DFT results

DFT-PBEsol predicts that Hf2GaN (R-3m) has a resistivity at 300 K of 23.2 μΩ cm.
DFT-PBEsol predicts that Au2KCs3AsP (Pm) (+2% biaxial (001) strain at constant perpendicular cell length) (remark: doubtful) has a mean electronic relative permittivity of 7.299 and a long-wavelength refractive index (mean over directions) of 2.702.